* 4H-SiC in P63mc, Ga on Si's site next to Mg on Si's site, 4H polytype, charge 0, spin 3/2, on the hexagonal site of Si and the quasi-cubic site of Si, about Cs symmetry, nucleus: Si with 4 C at 1.82 to 1.89 Å, 1.82 Å from the atom with the most spin, mean of 2 alike: PBEsol on HSE06 geometries (remark: the isotropic part lacks core polarization) isotropic ²⁹Si hyperfine coupling a 7.18 MHz, axial ²⁹Si hyperfine coupling b (A∥ = a + 2b) -0.48 MHz